With PBEsol, we obtain for SnGeSc4Se8 in R3m, No. 160 an electron effective mass of 0.81 m0.
With GAM, we obtain for ZnLuAlTe4 in I-4 an electron effective mass of 0.47 m0.